DFT results

Zn5Hg2Te7 (#119), Te_Zn⁰ (site 2 of 3), 28 atoms per supercell; HSE; computed largest energy gap near the Fermi level 0.891 eV; computed E_LUMO − E_HOMO 0.891 eV
TlRbS (#156); HSE; computed largest energy gap near the Fermi level 2.130 eV; computed E_LUMO − E_HOMO 2.130 eV